At the r2SCAN level, V₂Ru₃Pt₃ (space group #47) shows a 3d orbital population per V atom (occupied states) of 3.8, a mean energy of the filled vanadium 3d states measured from the Fermi level of -2.45 eV, a 4d orbital population per Ru atom (occupied states) of 7.3, a mean energy of the filled ruthenium 4d states measured from the Fermi level of -2.87 eV, a 5d orbital population per Pt atom (occupied states) of 8.8 and a mean energy of the filled platinum 5d states measured from the Fermi level of -4.41 eV.

At the r2SCAN level, Mg₄Pd₅Au₄ (space group #87) shows a 4d orbital population per Pd atom (occupied states) of 9.6, a mean energy of the filled palladium 4d states measured from the Fermi level of -2.65 eV, a 5d orbital population per Au atom (occupied states) of 9.8 and a mean energy of the filled gold 5d states measured from the Fermi level of -4.65 eV.